Formula	Space group	Functional	Result
Sr₆PdZn₅	Cmmm	r2SCAN meta-GGA	elastic modulus c44 19.3 GPa; elastic modulus c55 18.9 GPa; elastic modulus c66 14.1 GPa
ordered La₃AsTe₁.₅S₀.₅	C2/m	r²SCAN+rVV10	elastic modulus c46 -11.5 GPa